Computed values

Within DFT (r2SCAN), a Mn2Co(001) slab (I41/amd) (5.2 Å film) (remark: not the ground state; doubtful) is found to have a surface energy per unit area of 1.69 J/m^2.
a Pd2Sn3(0001) slab (P63/mmc) (6.5 Å film) was studied in r2SCAN+SOC, where its surface energy per unit area equals 0.80 J/m^2.